Relaxed structures from a DFT study of Mg on In's site next to N on P's site in InP (F-43m)

They can include metastable forms, forms that only their symmetry keeps from distorting, and reference structures, such as a clean host or a free molecule. Many lattices were held, and may come from another functional. Learned potentials proposed many of the starting structures, and made any amorphous part.

A supercell with the defect (107 In, 1 Mg, 1 N and 107 P atoms, charge -1), relaxed in r2SCAN:
216
Lattice="0 0 17.7201 0 17.7203 0 -17.7203 0 0" pbc="T T T"
In -14.843 2.877 0.038
In -8.854 2.946 0.004
In -11.829 5.891 0.008
In -5.899 5.898 0.003
In -0.005 5.886 0.005
In -14.774 8.866 0.004
In -8.848 8.873 0.007
In -2.943 8.863 0.005
In -11.822 11.821 0.002
In -5.86 11.86 0.009
In -8.857 14.778 0.005
In -11.834 17.716 0.005
In -2.768 14.954 0.199
Mg -0.266 17.452 0.268
P -16.361 1.361 1.414
P -4.349 1.41 1.479
P -10.341 1.473 1.474
P -13.32 4.4 1.463
P -7.354 4.4 1.484
P -1.475 4.404 1.475
P -16.247 7.38 1.475
P -10.337 7.383 1.476
P -4.424 7.382 1.477
P -13.32 10.367 1.483
P -7.357 10.363 1.47
P -1.475 10.351 1.475
P -10.339 13.296 1.476
P -16.31 13.372 1.478
P -4.366 13.354 1.471
P -13.317 16.246 1.474
P -7.37 16.245 1.475
N -1.48 16.24 1.48
In -0.2 14.953 2.767
In -2.767 17.521 2.766
In -14.809 0.043 2.921
In -17.679 2.912 2.922
In -5.85 2.899 2.937
In -11.826 2.951 2.947
In -14.77 5.895 2.947
In -8.846 5.891 2.943
In -2.937 5.892 2.937
In -11.829 8.874 2.943
In -5.901 8.863 2.947
In -0.006 8.863 2.943
In -8.858 11.82 2.946
In -14.821 11.87 2.937
In -11.83 14.784 2.936
In -8.857 17.715 2.943
In -2.957 11.829 2.956
In -5.892 14.764 2.956
P -1.479 1.41 4.348
P -16.311 16.242 4.348
P -13.297 1.471 4.425
P -7.37 1.468 4.418
P -16.25 4.424 4.425
P -10.335 4.425 4.423
P -4.417 4.417 4.418
P -13.296 7.385 4.423
P -7.378 7.381 4.424
P -1.477 7.382 4.424
P -10.34 10.342 4.424
P -4.428 10.34 4.428
P -16.253 10.351 4.417
P -13.304 13.303 4.417
P -7.38 13.292 4.428
P -1.472 13.354 4.366
P -10.339 16.244 4.424
P -4.366 16.249 4.366
In -2.937 2.899 5.85
In -17.718 0.003 5.878
In -8.851 2.944 5.895
In -14.767 2.953 5.898
In -11.814 5.906 5.899
In -5.894 5.894 5.894
In -0.004 5.898 5.899
In -14.777 8.87 5.894
In -8.861 8.86 5.899
In -2.947 8.863 5.9
In -11.827 11.827 5.893
In -5.907 11.814 5.906
In -0.01 11.86 5.86
In -14.821 14.783 5.85
In -8.858 14.774 5.9
In -2.957 14.764 5.891
In -11.822 17.718 5.899
In -5.861 17.711 5.86
P -16.247 1.473 7.374
P -10.335 1.471 7.378
P -4.418 1.467 7.37
P -13.291 4.43 7.382
P -7.379 4.426 7.379
P -1.484 4.4 7.354
P -16.249 7.385 7.378
P -10.337 7.383 7.381
P -4.424 7.381 7.378
P -13.295 10.342 7.378
P -7.384 10.336 7.384
P -1.47 10.363 7.357
P -16.253 13.303 7.369
P -10.34 13.296 7.378
P -4.428 13.292 7.38
P -13.32 16.237 7.353
P -1.475 16.245 7.369
P -7.357 16.25 7.357
In -2.943 5.891 8.846
In -0.007 8.872 8.848
In -14.777 11.826 8.85
In -11.829 14.777 8.846
In -8.848 17.714 8.848
In -11.815 2.947 8.86
In -5.895 2.944 8.851
In -0.004 2.946 8.854
In -14.774 5.905 8.86
In -8.857 5.903 8.857
In -11.817 8.863 8.857
In -5.899 8.86 8.86
In -8.861 11.822 8.86
In -2.947 11.82 8.857
In -5.901 14.774 8.857
In -0.005 14.777 8.857
In -14.774 17.717 8.854
In -2.943 17.715 8.857
P -13.296 1.472 10.339
P -7.378 1.471 10.335
P -1.474 1.473 10.34
P -16.248 4.424 10.339
P -10.337 4.427 10.337
P -4.423 4.425 10.336
P -13.293 7.383 10.337
P -7.38 7.383 10.337
P -1.476 7.383 10.337
P -16.249 10.342 10.335
P -10.337 10.339 10.337
P -4.424 10.342 10.34
P -13.295 13.297 10.335
P -7.378 13.296 10.34
P -1.477 13.296 10.338
P -16.247 16.246 10.34
P -10.337 16.244 10.337
P -4.424 16.243 10.338
In -14.783 2.938 11.831
In -8.86 2.946 11.815
In -2.947 2.95 11.826
In -11.819 5.902 11.818
In -5.899 5.906 11.814
In -0.008 5.891 11.829
In -14.774 8.86 11.815
In -8.857 8.863 11.817
In -2.943 8.874 11.829
In -11.814 11.821 11.814
In -5.894 11.826 11.826
In -0.003 11.821 11.822
In -14.77 14.773 11.825
In -8.846 14.777 11.829
In -2.937 14.783 11.828
In -11.829 17.712 11.829
In -5.899 17.717 11.822
In -0.005 17.715 11.834
P -16.252 1.468 13.314
P -10.339 1.472 13.296
P -4.424 1.47 13.297
P -13.295 4.425 13.295
P -7.382 4.429 13.291
P -1.462 4.4 13.32
P -16.248 7.381 13.296
P -10.337 7.383 13.293
P -4.423 7.385 13.296
P -13.291 10.338 13.29
P -7.379 10.341 13.295
P -1.484 10.366 13.32
P -16.25 13.295 13.296
P -10.335 13.297 13.295
P -4.417 13.303 13.304
P -7.354 16.236 13.32
P -1.475 16.245 13.316
P -13.32 16.257 13.32
In -2.921 0.042 14.809
In -11.832 2.938 14.782
In -0.038 2.877 14.843
In -5.898 2.953 14.767
In -14.783 5.889 14.782
In -8.86 5.905 14.774
In -2.947 5.895 14.77
In -11.815 8.86 14.773
In -5.895 8.87 14.777
In -0.004 8.866 14.774
In -14.767 11.822 14.767
In -8.851 11.825 14.776
In -2.937 11.87 14.821
In -17.679 14.798 14.807
In -11.826 14.774 14.77
In -5.85 14.783 14.821
In -14.843 17.682 14.842
In -8.854 17.716 14.774
P -7.374 1.473 16.247
P -10.339 4.424 16.248
P -13.296 7.381 16.248
P -7.378 7.385 16.249
P -1.474 7.38 16.247
P -16.247 10.346 16.247
P -10.335 10.342 16.249
P -13.296 13.296 16.249
P -10.341 16.246 16.247
P -13.315 1.468 16.252
P -16.252 4.406 16.252
P -4.424 4.423 16.25
P -4.418 10.35 16.253
P -7.37 13.303 16.253
P -1.479 13.372 16.31
P -4.348 16.242 16.31
P -1.413 1.36 16.36
P -16.361 16.306 16.358
In -5.879 0.003 17.717
In -2.921 2.911 17.678
In -17.718 11.842 17.717
In -14.809 14.799 17.677
